{"compound": "boron nitride", "space_group": "#187", "system": "free-standing 2D crystal, 4 layers", "method": "PBE0@PBE", "remark": "doubtful", "EA [eV]": 0.63, "measured": "BN (cubic, F-43m): electron affinity -0.3 eV"}